Computed values

Task: estimate the r2SCAN on PBEsol geometries result for Ta60Ti15N25 as a non-crystalline solid (melt-quench model) (remark: a learned potential made the glass).
Answer: approximate Ta share of the PDOS at EF 76 %, approximate Ti share of the PDOS at EF 21 % and approximate N share of the PDOS at EF 3 %

Task: estimate the r2SCAN on PBEsol geometries result for Ta72Si18N10 as a non-crystalline solid (melt-quench model) (remark: a learned potential made the glass).
Answer: approximate Ta share of the PDOS at EF 97 %, approximate Si share of the PDOS at EF 2 % and approximate N share of the PDOS at EF 1 %

Task: estimate the DFT (PBEsol) result for Al3V as a non-crystalline solid (melt-quench amorphous model, starting magnetic order ferromagnetic) (remark: a learned potential made the glass).
Answer: approximate Al share of the PDOS at EF 14 % and approximate V share of the PDOS at EF 86 %

Task: estimate the r2SCAN on PBEsol geometries result for randomly placed Ru atoms on W sites in WC (P-6m2) (11.8 per 100 lattice sites, or 24% of the W sites).
Answer: approximate W share of the projected DOS at the Fermi level 54 %, approximate C share of the projected DOS at the Fermi level 8 % and approximate Ru share of the projected DOS at the Fermi level 38 %

Q: What does r2SCAN on PBEsol geometries give for Mo45Si30O25 as a non-crystalline solid (melt-quench model) (remark: its elements have begun to separate, so it may depend on the cell's size; a learned potential made the glass)?
A: The approximate Mo share of the PDOS at EF is 93 %, the approximate Si share of the PDOS at EF is 4 % and the approximate O share of the PDOS at EF is 3 %.

Q: What does r2SCAN on PBEsol geometries give for Ti36Si54C10 as a non-crystalline solid (melt-quench model) (remark: some light atoms bonded to each other; a learned potential made the glass)?
A: The approximate Ti share of the PDOS at EF is 83 %, the approximate Si share of the PDOS at EF is 15 % and the approximate C share of the PDOS at EF is 2 %.

Q: What does r2SCAN on PBEsol geometries give for randomly distributed Hf_Rh substitutional defects in Rh (Fm-3m, cubic) (2.9 defects per 100 lattice sites)?
A: The approximate Rh share of the projected DOS at the Fermi level is 99 % and the approximate Hf share of the projected DOS at the Fermi level is 1 %.

Task: estimate the r2SCAN on PBEsol geometries result for Ti36Si54N10 as a non-crystalline solid (melt-quench model) (remark: a learned potential made the glass).
Answer: approximate Ti share of the PDOS at EF 83 %, approximate Si share of the PDOS at EF 15 % and approximate N share of the PDOS at EF 2 %

Task: estimate the r2SCAN on PBEsol geometries result for randomly placed Ar atoms on Ta sites in Ta (Im-3m) (6.0 per 100 lattice sites) (remark: many defects may have changed form on relaxing).
Answer: approximate Ta share of the projected DOS at the Fermi level 99 % and approximate Ar share of the projected DOS at the Fermi level 1 %

Q: What does r2SCAN on PBEsol geometries give for randomly distributed Pt_Co substitutional defects in CoSi2 (Fm-3m, cubic) (defect-to-lattice-site ratio 2.9:100, corresponding to 9% of the cobalt positions)?
A: The approximate Co share of the projected DOS at the Fermi level is 73 %, the approximate Si share of the projected DOS at the Fermi level is 22 % and the approximate Pt share of the projected DOS at the Fermi level is 4 %.

Task: estimate the r2SCAN on PBEsol geometries result for amorphous Ir50Ti50 (melt-quenched) (remark: a learned potential made the glass).
Answer: approximate Ir share of the PDOS at EF 40 % and approximate Ti share of the PDOS at EF 60 %

Q: What does r2SCAN on PBEsol geometries give for Ti30Al45C25 as a non-crystalline solid (melt-quench model) (remark: some light atoms bonded to each other; a learned potential made the glass)?
A: The approximate Ti share of the PDOS at EF is 83 %, the approximate Al share of the PDOS at EF is 10 % and the approximate C share of the PDOS at EF is 7 %.

Task: estimate the r2SCAN on PBEsol geometries result for amorphous Ti36Al54O10 (melt-quenched) (remark: a learned potential made the glass).
Answer: approximate Ti share of the PDOS at EF 89 %, approximate Al share of the PDOS at EF 9 % and approximate O share of the PDOS at EF 2 %

Q: What does DFT (PBEsol) give for randomly distributed Mn_Mo substitutional defects in Mo (Im-3m, cubic) (defect-to-lattice-site ratio 3.0:100, initial spin moments aligned parallel)?
A: The approximate Mo share of the projected DOS at the Fermi level is 92 % and the approximate Mn share of the projected DOS at the Fermi level is 8 %.

Task: estimate the r2SCAN on PBEsol geometries result for Ti45B30N25 as a non-crystalline solid (melt-quench model) (remark: some light atoms bonded to each other; a learned potential made the glass).
Answer: approximate Ti share of the PDOS at EF 89 %, approximate B share of the PDOS at EF 6 % and approximate N share of the PDOS at EF 5 %

Q: What does r2SCAN on PBEsol geometries give for randomly distributed Mo_Zr substitutional defects in ZrN (Fm-3m, cubic) (defect-to-lattice-site ratio 2.9:100, corresponding to 6% of the zirconium positions)?
A: The approximate Zr share of the projected DOS at the Fermi level is 72 %, the approximate N share of the projected DOS at the Fermi level is 17 % and the approximate Mo share of the projected DOS at the Fermi level is 11 %.

Task: estimate the r2SCAN on PBEsol geometries result for randomly placed Hf atoms on Al sites in NiAl (Pm-3m) (2.8 per 100 lattice sites, or 6% of the Al sites).
Answer: approximate Ni share of the projected DOS at the Fermi level 88 %, approximate Al share of the projected DOS at the Fermi level 8 % and approximate Hf share of the projected DOS at the Fermi level 4 %

Q: What does r2SCAN on PBEsol geometries give for randomly distributed Ag_Al substitutional defects in Al (Fm-3m, cubic) (2.9 defects per 100 lattice sites)?
A: The approximate Al share of the projected DOS at the Fermi level is 93 % and the approximate Ag share of the projected DOS at the Fermi level is 7 %.

Q: What does r2SCAN on PBEsol geometries give for randomly distributed As_Ru substitutional defects in Ru (P63/mmc, hexagonal) (12.0 defects per 100 lattice sites)?
A: The approximate Ru share of the projected DOS at the Fermi level is 98 % and the approximate As share of the projected DOS at the Fermi level is 2 %.

Task: estimate the r2SCAN on PBEsol geometries result for randomly placed Cl atoms on Si sites in NiSi2 (Fm-3m) (2.9 per 100 lattice sites, or 4% of the Si sites) (remark: many defects may have changed form on relaxing).
Answer: approximate Ni share of the projected DOS at the Fermi level 66 %, approximate Si share of the projected DOS at the Fermi level 32 % and approximate Cl share of the projected DOS at the Fermi level 2 %

Q: What does r2SCAN on PBEsol geometries give for amorphous Mo30Si45C25 (melt-quenched) (remark: some light atoms bonded to each other; a learned potential made the glass)?
A: The approximate Mo share of the PDOS at EF is 82 %, the approximate Si share of the PDOS at EF is 11 % and the approximate C share of the PDOS at EF is 7 %.

Q: What does r2SCAN on PBEsol geometries give for randomly placed Al atoms on Si sites in TiSi2 (Fddd) (6.2 per 100 lattice sites, or 9% of the Si sites)?
A: The approximate Ti share of the projected DOS at the Fermi level is 83 %, the approximate Si share of the projected DOS at the Fermi level is 15 % and the approximate Al share of the projected DOS at the Fermi level is 2 %.

Task: estimate the r2SCAN on PBEsol geometries result for Ir48Ta12N40 as a non-crystalline solid (melt-quench model) (remark: some light atoms bonded to each other; its elements have begun to separate, so it may depend on the cell's size; not fully relaxed; a learned potential made the glass).
Answer: approximate Ir share of the PDOS at EF 83 %, approximate Ta share of the PDOS at EF 8 % and approximate N share of the PDOS at EF 9 %

Q: What does r2SCAN on PBEsol geometries give for randomly placed B atoms on N sites in TiN (Fm-3m) (12.0 per 100 lattice sites, or 24% of the N sites)?
A: The approximate Ti share of the projected DOS at the Fermi level is 86 %, the approximate N share of the projected DOS at the Fermi level is 10 % and the approximate B share of the projected DOS at the Fermi level is 4 %.